First-principles data

Al2MoRu3 (space group P4/mmm)
functional: SG4
remark: without LO-TO splitting
top zone-centre optical mode: 352 cm^-1

Sb4Se4BrCl3 (space group P3m1), -3.6% uniaxial strain along [1-100]
functional: r2SCAN+D3(BJ)
remark: without LO-TO splitting
top zone-centre optical mode: 232 cm^-1

Ag2InMgZr8 (space group I4/mmm), using the MgInZr8Cu2 cell parameters
functional: MACE-MPA-0 (machine-learned potential)
remark: without LO-TO splitting
top zone-centre optical mode: 267 cm^-1

AuCd-type IrMo, +2% (001) biaxial strain, out-of-plane dimension fixed
functional: DFT (PBEsol)
remark: doubtful: differences from other cells or methods may come from unequal k-meshes, smearings or other settings; without LO-TO splitting
top zone-centre optical mode: 213 cm^-1

Cu2MnSe4Si (space group I-42m), biaxially strained by -0.8% in the (001) plane
functional: SevenNet-0 (machine-learned potential)
remark: without LO-TO splitting
top zone-centre optical mode: 362 cm^-1

Au2Ca2PSb (space group P3m1), under 1 GPa pressure
functional: r2SCAN meta-GGA
remark: without LO-TO splitting
top zone-centre optical mode: 208 cm^-1

STe4Zn5 (space group I-4)
functional: DFT-LDA
remark: without LO-TO splitting
top zone-centre optical mode: 301 cm^-1

C4SiTiW2 (space group P3m1), biaxially strained by +1% in the (0001) plane
functional: DFT (PBEsol)
remark: without LO-TO splitting
top zone-centre optical mode: 721 cm^-1

Cs4Li4STe3 (space group I4mm)
functional: r2SCAN meta-GGA
remark: without LO-TO splitting
top zone-centre optical mode: 333 cm^-1

Al2InLi3Y6 (space group Immm)
functional: PET-OMat-S (machine-learned potential)
remark: without LO-TO splitting
top zone-centre optical mode: 318 cm^-1

As3AlN3P (space group P3m1)
functional: r2SCAN meta-GGA
remark: without LO-TO splitting
top zone-centre optical mode: 644 cm^-1

Al3As4GaIn2P2 (space group Cm), under 4 GPa pressure
functional: GFN1-xTB (tight binding)
remark: without LO-TO splitting
top zone-centre optical mode: 435 cm^-1

CaGa2N4Si (space group I-42m)
functional: DFT (PBEsol)
remark: without LO-TO splitting
top zone-centre optical mode: 822 cm^-1

PoO2 (space group Fm-3m), +1% biaxial strain in the (001) plane
functional: PET-MAD-S 1.6+D3(BJ) (machine-learned potential)
remark: without LO-TO splitting
top zone-centre optical mode: 464 cm^-1

CdMgO2 (space group P6_3/mmc)
functional: PBEsol+U
remark: without LO-TO splitting
top zone-centre optical mode: 813 cm^-1

As2Bi6La3Sb (space group C2/m), biaxially strained by -0.5% in the (010) plane
functional: DFT (PBEsol)
remark: without LO-TO splitting
top zone-centre optical mode: 136 cm^-1

Ga2Sb (space group P6_3/mmc)
functional: PET-OMAD-S (machine-learned potential)
remark: without LO-TO splitting
top zone-centre optical mode: 128 cm^-1

Au2BaMg2 (space group I4/mmm)
functional: HSE06 hybrid DFT
remark: without LO-TO splitting
top zone-centre optical mode: 247 cm^-1

In5GaP5As (space group P3m1), +1% biaxial strain in the (11-20) plane
functional: DFT (PBEsol)
remark: without LO-TO splitting
top zone-centre optical mode: 345 cm^-1

cooperite (PtS), -0.5% [100] uniaxial strain
functional: HSE06 hybrid DFT
remark: without LO-TO splitting
top zone-centre optical mode: 481 cm^-1

Pb2Pt (space group Fm-3m)
functional: optB86b-vdW
remark: without LO-TO splitting
top zone-centre optical mode: 101 cm^-1

Cr2Ta3 (space group R-3m)
functional: PET-OMat-S (machine-learned potential)
remark: without LO-TO splitting
top zone-centre optical mode: 244 cm^-1

Au2CuNb3Zn6 (space group Cmmm)
functional: HSE06 hybrid DFT
remark: without LO-TO splitting
top zone-centre optical mode: 235 cm^-1

Ba5OSb2Te (space group P4/mmm)
functional: DFT (PBEsol)
remark: without LO-TO splitting
top zone-centre optical mode: 226 cm^-1